Simulation summary

compound  space group  functional  remark  mixing energy relative to SnSTe and SnSeTe in the P21/m structure [meV per atom]
monoclinic ordered SnSe$_{0.75}$S$_{0.25}$Te  Cm  r²SCAN  doubtful: it includes the strain energy of another functional's geometry  0.564
Sn4SeS3Te4  Cm  HSEsol  doubtful: it includes the strain energy of another functional's geometry  0.585
monoclinic ordered SnSe$_{0.5}$S$_{0.5}$Te  Pm  vdW-DF3-opt2  doubtful: it includes the strain energy of another functional's geometry  0.980